DFT (PBE) gives Ti4AlSiC2 (space group Pm, no. 6) (20 GPa) a volume per atom of 12 Å³/atom.